Simulation summary

When the vacancy–fluorine complex (Va_{Zn}–F_{O}) in wurtzite ZnO in P63mc, No. 186 (M_tot = 2 μ_B at q = +1, M_tot = 1 μ_B at q = 0) is calculated with HISS (remark: such values missed their lab check), the 0 K emission peak width (FWHM) for capture of a CBM electron by the +1 charge state is 0.48 eV.
When B on C's site next to Mg on Si's site in 4H-SiC in P63mc (on the quasi-cubic site of C and the quasi-cubic site of Si, net spin 2 μB at charge +1 and 1 μB at charge 0, in a metastable form at charge 0) is calculated with DD-r²SCAN (remark: one charge is never the lowest (negative U); such values missed their lab check), the 0 K emission peak width (FWHM) for capture of a CBM electron by the +1 charge state is 0.35 eV and the emission bandwidth at 0 K for hole capture by a center of charge 0 is 0.38 eV.
When the carbon–aluminum complex (C_{i}–Al_{Si}) in c-Si (net magnetization 1 μB (q = 0), 0 μB (q = -1), metastable geometry for q = -1) is calculated with r2SCAN meta-GGA (remark: such values missed their lab check), the emission bandwidth at 0 K for hole capture by a center of charge -1 is 0.11 eV.
When interstitial Ta in wurtzite GaN in P63mc (net spin 1 μB at charge +2 and 0 μB at charge +1, in a metastable form at charge +2) is calculated with DD-r²SCAN (remark: the same atoms are lower as another defect; such values missed their lab check), the 0 K emission peak width (FWHM) for capture of a CBM electron by the +2 charge state is 0.32 eV and the emission bandwidth at 0 K for hole capture by a center of charge +1 is 0.29 eV.